Computed values

Task: estimate the DFT (r2SCAN) result for MoFeNi<sub>2</sub> (I4/mmm) (remark: metallic, and in good metals electrons carry most of the heat).
Answer: bulk modulus divided by modulus of rigidity 2.33, longitudinal wave velocity 6.01 km s⁻¹, shear-wave speed c<sub>s</sub> 3.14 km s⁻¹, Debye velocity 3.51 km s⁻¹, θ<sub>D</sub> 457 K and κ<sub>min</sub> 1.3 W/m-K

Task: estimate the DFT (r2SCAN) result for ErAgW<sub>2</sub>O<sub>8</sub> (C2/m).
Answer: bulk modulus divided by modulus of rigidity 2.67, longitudinal wave velocity 4.62 km s⁻¹, shear-wave speed c<sub>s</sub> 2.31 km s⁻¹, Debye velocity 2.59 km s⁻¹, θ<sub>D</sub> 333 K and κ<sub>min</sub> 0.96 W/m-K

Task: estimate the r²SCAN+rVV10 result for Ba<sub>2</sub>YTaS<sub>6</sub> (Fm-3m).
Answer: bulk modulus divided by modulus of rigidity 2.06, longitudinal wave velocity 5.07 km s⁻¹, shear-wave speed c<sub>s</sub> 2.75 km s⁻¹, Debye velocity 3.07 km s⁻¹, θ<sub>D</sub> 311 K and κ<sub>min</sub> 0.68 W/m-K

Q: What does DFT (r2SCAN) give for BaScGa (P4/nmm) (remark: metallic, and in good metals electrons carry most of the heat)?
A: The bulk modulus divided by modulus of rigidity is 1.78, the longitudinal wave velocity is 3.69 km s⁻¹, the shear-wave speed c<sub>s</sub> is 2.09 km s⁻¹, the Debye velocity is 2.32 km s⁻¹, the θ<sub>D</sub> is 220 K and the κ<sub>min</sub> is 0.44 W/m-K.